{"formula": "La5PdSe4", "sg": "I4/mmm, No. 139", "xc": "r²SCAN+rVV10", "bulk modulus [GPa]": 73}